Simulation summary

| Compound | Symmetry | Functional | Result |
|---|---|---|---|
| trigonal Ag$_{4}$KO$_{10}$Y$_{5}$ | P-3m1 | DFT-r2SCAN | energy of formation -2.59 eV per atom |
| rhombohedral Ca$_{3}$Cs$_{2}$Ge$_{8}$ | R-3 | DFT-HSE06 | theoretical least direct gap 1.30 eV |
| Hf3Ta2Ir3 | P63/mcm | DFT-PBE | energy of formation -0.73 eV per atom |
| orthorhombic MgNiO$_{4}$Si | Imma | r²SCAN+U | density 4.45 g/cm³; energy above competing phases 30 meV/atom |
| cubic BaO$_{3}$Re | Pm-3m | DFT-r2SCAN | largest atomic moment 1.18 μB; magnetisation 0.00 T; lead of parallel spins over the best other order -409 meV per magnetic atom |
| cubic Ca$_{2}$MgSn | Fm-3m | DFT-r2SCAN | energy of formation -0.47 eV per atom |
| monoclinic ClLi$_{2}$O$_{3}$V | C2/m | r²SCAN+rVV10 | density 2.59 g/cm³; cohesive energy 4.97 eV/atom |
| Tl2ReI6 | Fm-3m | r²SCAN+rVV10 | net moment 0.00 μB per atom |
| monoclinic CrI$_{3}$Rb | C2/c | r²SCAN+rVV10 | energy of formation -1.03 eV per atom |
| SnBi2 | R-3m | DFT-r2SCAN | volume 37.8 Å³ per atom |
| tetragonal HfSe$_{2}$Ta$_{3}$ | P4mm | r²SCAN+rVV10 | density 12.53 g/cm³; energy above competing phases 66 meV/atom; cohesive energy 6.89 eV/atom; states at Fermi level 0.37 per eV per atom |
| orthorhombic CeO$_{6}$Ta$_{2}$ | Pmma | DFT-PBE | energy of formation -2.97 eV per atom |
| tetragonal CaOs$_{4}$P$_{4}$Th | P4/mmm | DFT-r2SCAN | energy of formation -0.77 eV per atom |
| orthorhombic CrMo$_{2}$Si$_{6}$ | Fmmm | DFT-r2SCAN | energy of formation -0.38 eV per atom |
| K3Ba2CaBi3 | Imm2 | vdW-DF-cx | energy of formation -0.65 eV per atom |
| rhombohedral Nb$_{5}$Re$_{2}$SnW$_{2}$ | R-3m | DFT-r2SCAN | density 12.85 g/cm³; cohesive energy 6.80 eV/atom; states at Fermi level 0.42 per eV per atom |